crystal; system; theory; remark; TS distance between the Ga and N atoms that become bonded [Å]; TS distance between the C and H atoms that become bonded [Å]; R(Ga-C) in the transition-state geometry, bond broken [Å]; R(N-H) in the transition-state geometry, bond broken [Å]; lower bound on the TS imaginary frequency [cm⁻¹]
AlN(0001) with co-adsorbed H on surrounding sites; "reaction Ga(CH3)3(g) + NH2* → NH(Ga(CH3)2)* + CH4(g) (exchange with a surface group; the two bonds swap partners) at a surface Al atom, 0.75 ML H coverage, H on an adjacent Al, 1.00 nm² surface cell"; r2SCAN+rVV10; the surface rearranged as it relaxed; 2.43; 1.41; 2.15; 1.38; 1303